Computed values

compound	case	functional	remark	log10 of the elementary-step rate constant in s⁻¹ from the adsorbed state at T = 25 °C	log10 of the elementary-step rate constant in s⁻¹ from the adsorbed state at T = 250 °C	log10 of the elementary-step rate constant in s⁻¹ from the adsorbed state at T = 600 °C
OH-terminated SiO$_2$(101) (α-cristobalite, single silanols, 4.9 OH nm⁻²)	etch step (*O)3SiF + HF(g) + H2O(g) → (*O)2SiF2 + *OH + H2O(g) (HF breaking the Si-O back bond, with H2O as the proton's relay; biaxially strained by +2%), 1.70 nm² supercell	transition-state theory on RPBE//r²SCAN+rVV10	r2SCAN+rVV10 missed its lab check on barriers; a higher saddle may lie on the way; a lower path may exist	-13.7	-3.1	2.5